First-principles data

Lu2WTe6 (R-3, rhombohedral), pressure: 1.5 GPa by LAK -> DOS near EF (about ±0.2 eV) 0.478 states/eV per atom
VNbO4 (Cmmm, orthorhombic) by MS2 -> DOS near EF (about ±0.2 eV) 0.304 states/eV per atom, spin polarisation near the Fermi level 72.26 %, maximum atom-resolved spin moment 1.653 Bohr magnetons
NiAg3 (Pm-3m, cubic), constrained to the PtAg3 lattice by DFT-PBE (remark: doubtful) -> DOS near EF (about ±0.2 eV) 0.528 states/eV per atom, average vF 4.667 10⁵ m/s
FeMn2Ni3 (P4mm, tetragonal) by DFT (LDA) (remark: doubtful) -> DOS near EF (about ±0.2 eV) 1.479 states/eV per atom, spin polarisation near the Fermi level -5.92 %, maximum atom-resolved spin moment 1.613 Bohr magnetons
ordered Hf0.25Zr0.75C (Pm-3m, cubic), uniaxially strained by +2% along [111], zero transverse strain by DFT-r2SCAN -> DOS near EF (about ±0.2 eV) 0.107 states/eV per atom, elastic strain energy 7.242 meV/atom, uniaxial stress (+ tensile, − compressive) 9.084 GPa
Ga2SbI (P-6m2, hexagonal) by rev-vdW-DF2 -> DOS near EF (about ±0.2 eV) 0.422 states/eV per atom
CoNiAl2 (P4/mmm, tetragonal), pressure: 4.5 GPa by DFT-PBEsol -> DOS near EF (about ±0.2 eV) 0.537 states/eV per atom, average vF 3.914 10⁵ m/s
copper thiogallate (P4/mmm, tetragonal), uniaxially strained by +3% along [001], zero transverse strain by DFT-PBEsol -> DOS near EF (about ±0.2 eV) 0.391 states/eV per atom, average vF 6.813 10⁵ m/s, elastic strain energy 7.753 meV/atom, uniaxial stress (+ tensile, − compressive) 5.104 GPa